Calculated properties

compound & symmetry & case & functional & remark & result \\
\hline
beta-Si3N4 & P63/m & O on N's site next to P on Si's site, charge +1, spin 1/2, on the N site with 3 Si at a mean 1.73 Å, about Cs symmetry, nucleus: N with 3 Si at 1.74 to 1.75 Å, 2.61 Å from the atom with the most spin & PBEsol on HSE06 geometries & this charge is never the stable one & a_iso(¹⁴N) 3.69 MHz; ¹⁴N anisotropic hyperfine constant b (A∥ = a + 2b) 3.21 MHz; quadrupolar coupling constant C_Q for nitrogen-14 -1.74 MHz; local spin population from Voronoi analysis 0.064 electrons \\
wurtzite AlN & P63mc & interstitial O, charge -1, spin 1/2, about Cs symmetry, nucleus: N with 4 Al at 1.84 to 1.96 Å, 2.41 Å from the atom with the most spin & r²SCAN on HSE06 geometries & this charge is never the stable one; in a test radical the isotropic part was over 25% off the all-electron value & a_iso(¹⁴N) 26.7 MHz; ¹⁴N anisotropic hyperfine constant b (A∥ = a + 2b) 6.08 MHz \\